DFT-PBEsol gives CdZnMo<sub>2</sub>O<sub>8</sub> (P2) (-0.8% equibiaxial strain in (100)) a largest Zn–ligand distance in the first coordination shell of 2.335 Å and an ε<sub>⊥</sub> (normal to the (100) plane) of 0.830 %. SevenNet-l3i5 (machine-learned potential) predicts that anti-Ruddlesden–Popper Ba4As2O (I4/mmm) (+2.4% biaxial strain in the (100) plane, other dimensions held) has a strain energy of 8.852 meV per atom and an average in-plane stress (σ<sub>xx</sub> + σ<sub>yy</sub>)/2 (tensile > 0) of 1.628 GPa.